According to DFT-r2SCAN, V2CO (space group R-3m) has an energy of formation of -1.33 eV/atom.